DFT results

According to PBE+D3(BJ), As2Sb2SeTe5 in Pm (+0.5% biaxial strain in the (001) plane) has an energy relative to the unstrained cell of 0.325 meV/atom and a mean in-plane stress, positive in tension of 0.388 GPa.

At the GFN1-xTB (tight binding) level, CoNi3Si8 in Pmmm, no. 47 (+3.38% shear, axes [001] and [100]) shows an energy relative to the unstrained cell of 0.182 meV/atom and a shear stress of 0.224 GPa.